crystal	space group	system	functional	remark	result	experiment
Ra2ZrO4	I4/mmm	neutral Ra vacancy, 35-atom cell	DFT (r2SCAN)	-	computed widest band gap in the vicinity of the Fermi level 3.630 eV; computed highest occupied to lowest unoccupied eigenvalue gap 0.000 eV	-
ordered Ta$_{0.125}$Nb$_{0.875}$As$_{0.125}$P$_{0.875}$	P2, #3	neutral Va$_{\mathrm{Nb}}$ defect (site 3 of 5), 32-atom cell	rev-vdW-DF2	-	density of states within about 0.4 eV of the Fermi energy 0.441 states/eV per atom	-
Mn$_5$FeNi$_4$	P4/m, #83	-	r2SCAN+rVV10	-	density of states within about 0.4 eV of the Fermi energy 0.390 states/eV per atom; spin polarization near the Fermi level -20.11 %; maximum spin magnetic moment on a single atom 3.768 μB	-
MgScAu2	Fm-3m	neutral Mg vacancy, 64-atom cell	DFT (r2SCAN)	-	average outward displacement of the defect's nearest neighbors 0.008 angstrom; max. displacement of host atoms 0.046 angstrom	-
Sc$_3$O	P6$_3$/mcm, #193	-	hybrid DFT (HSE06)	-	density of states within about 0.4 eV of the Fermi energy 0.709 states/eV per atom	-
Si	Ia-3	(110) surface, 4.7 Å film, hydrogen-capped	DFT (r2SCAN)	-	EA 2.87 eV	-
SnGe2Si9	Cm	Mg substituting for Sn, 1 in 4	DFT (r2SCAN)	-	lattice parameter a 17.38 angstrom; cell length b 3.858 angstrom; unit-cell edge length c 7.906 angstrom; avg. dopant–NN distance (4 neighbors) 2.552 angstrom; lattice volume change on a per-atom basis -0.495 %	-
scandium sesquisulfide	R$\bar{3}$c, #167	(10$\bar{1}$0) surface plane, 3.7 Å film	HISS	-	computed band gap 3.99 eV	bulk Sc2S3 (Fddd): band gap = 2.78 eV
InNiGe	F$\bar{4}$3m, #216	-	DFT (PBEsol)	-	density of states within about 0.4 eV of the Fermi energy 0.375 states/eV per atom	-
Sr$_2$Au$_6$Zn$_3$	R$\bar{3}$c, #167	neutral O$_{\mathrm{i}}$ defect, 44-atom cell	DFT (PBEsol)	-	density of states within about 0.4 eV of the Fermi energy 0.338 states/eV per atom	-
cubic double perovskite strontium aluminum tantalate	-	Pd$_{\mathrm{Ta}}$ defect, 1 in 4	DFT (r2SCAN)	-	lattice parameter a 7.779 angstrom; avg. dopant–NN distance (6 neighbors) 1.984 angstrom; lattice volume change on a per-atom basis -0.574 %	-
Zr$_5$AlPb$_2$	I4/mcm, #140	(101) surface plane, 7.4 Å film	DFT (PBEsol)	-	E$_{vac}$ − E$_F$ 3.64 eV	-
Ti$_3$Nb$_3$C$_2$As$_2$	Cm, #8	-	DFT (r2SCAN)	-	average nearest-neighbor distance around Nb (CN = 2) 2.169 angstrom; average nearest-neighbor distance around Ti (CN = 2) 2.191 angstrom	-
NaCoNi$_2$O$_6$	C2/m, #12	(010) surface plane, 12.5 Å film	HSE12s	-	maximum spin magnetic moment on a single atom 1.171 μB	-
Sc$_2$PtSn	P4/mmm, #123	(110) surface plane, 9.3 Å film	DFT (r2SCAN)	-	average nearest-neighbour interatomic distance 2.835 angstrom; film thickness measured between the outermost atomic centers 7.356 angstrom; shortest interatomic contact 2.623 angstrom	-
ordered Sc$_{0.5}$In$_{0.5}$N	Pmc2$_1$, #26	(010) surface plane, 6.1 Å film	DFT-LDA	-	IP 5.58 eV	-
Rh$_3$Ni$_2$CuAl$_6$	C2/m, #12	Ag$_{\mathrm{Rh}}$ defect (site 1 of 2), 1 in 9	hybrid DFT (HSE06)	-	substitution energy 2.89 eV	-
PtBr2I2	P-1	neutral I-on-Br antisite (site 1 of 2), 30-atom cell, from the pure elements	DFT-LDA	doubtful: it includes the strain energy of another functional's geometry	formation enthalpy 0.04 eV	-
9R perovskite barium metasilicate	-	-	DFT (PBEsol)	-	mean atomic volume 11.7 A^3/atom	-
Sc$_3$MnAl$_3$Si$_2$	P31m, #157	Sn$_{\mathrm{Si}}$ defect, 1 in 6	DFT (r2SCAN)	not the ground state; doubtful: the cells may differ in a second way, such as a distortion that only some of them made, so their differences needn't come from the stated change	substitution energy 0.78 eV	-
TeSe$_5$	C2, #5	(100) surface plane, 5.3 Å film	DFT (PBEsol)	-	surface energy 0.26 J m-2	-
ordered Hf$_{0.375}$Zr$_{0.5}$Ti$_{0.125}$N	R$\bar{3}$m, #166	Cl$_{\mathrm{N}}$ defect (next to 3 Hf and 3 Zr), 1 in 16	DFT (r2SCAN)	-	density of states within about 0.4 eV of the Fermi energy 0.345 states/eV per atom	-
ScTiIr	Pnma, #62	(010) surface plane, 8.6 Å film	DFT (r2SCAN)	-	computed band gap 0.00 eV	-
melilite-type Sr$_2$CoGe$_2$O$_7$	-	neutral Va$_{\mathrm{O}}$ defect (next to 1 Co and 1 Ge), 48-atom cell, from the pure elements	hybrid DFT (HSE06)	-	formation enthalpy 3.61 eV	-